Compound & Symmetry & Functional & Result \\
\hline
CsRbIn$_{2}$Te$_{4}$ & P4/nbm & HSE & computed least direct gap 1.87 eV; computed band gap with spin-orbit coupling 1.57 eV \\
KY$_{2}$PaO$_{6}$ & P$\bar{3}$m1 & HSE & computed least direct gap 4.57 eV \\
TiNiGe half-Heusler & - & HSE & computed least direct gap 1.85 eV; computed band gap with spin-orbit coupling 0.86 eV \\
BaTiO$_{2}$(O$_{2}$) & P4bm & HSE & computed least direct gap 4.26 eV; computed band gap with spin-orbit coupling 4.26 eV \\